Computed values

## CuAl3 in R-3m
r2SCAN results
remark: doubtful
DOS within ~0.2 eV of E$_F$: 0.405 states/eV per atom
average band velocity magnitude at E$_F$: 8.996 10⁵ m/s

## B2 NiAl (110) surface, 12.1 Å film
PBE results
DOS within ~0.2 eV of E$_F$: 0.474 states/eV per atom

## MnAs in Pnma, (100) surface, 10.8 Å film
PBEsol results
DOS within ~0.2 eV of E$_F$: 0.560 states/eV per atom
spin polarization near the Fermi level: -31.04 %
max. atomic spin moment m$_s$: 3.127 μ_B

## gamma-GaSe in R3m, no. 160, two-dimensional structure, 3 layers
LDA results
energy of cleavage: 0.15 J/m^2